Calculated properties

PBEsol run on tetragonal ZrIrGa5 (P4/mmm), -1% biaxial strain in the (001) plane finished: mean atomic volume = 17 Å^3/atom
PBEsol run on HfFePd6 (P4/mmm), -0.8% biaxial strain in the (001) plane finished: mean atomic volume = 15 Å^3/atom
PBEsol run on monoclinic HfVO4 (C2/m), +0.8% biaxial strain in the (001) plane finished: mean atomic volume = 13 Å^3/atom
r2SCAN run on YMnCuSb2 (I-4m2) (remark: not the ground state; doubtful) finished: mean atomic volume = 22 Å^3/atom